Computed values

PtNiGeSi (P21/m) by DFT (PBE) → shortest distance between two atoms 2.365 Å
ordered GaAs0.8Sb0.2 (Cm) by DFT (PBEsol) → shortest distance between two atoms 2.447 Å
ordered NiGe0.5Si0.5 (P21/m) by DFT (PBEsol) → shortest distance between two atoms 2.265 Å
sylvite (KCl), (001) facet, 12.5 Å thick film by DFT (PBEsol) (remark: doubtful) → shortest distance between two atoms 3.092 Å
YSc2In2N5 (C2/m) by DFT (PBE) → shortest distance between two atoms 2.230 Å
monoclinic GaAlO3 (C2/m) by DFT (LDA) → shortest distance between two atoms 1.819 Å
NbVO5 (Cm) by DFT (PBE) → shortest distance between two atoms 1.596 Å
ordered SnSe0.5Te0.5 (C2/m) by DFT (PBEsol) → shortest distance between two atoms 2.984 Å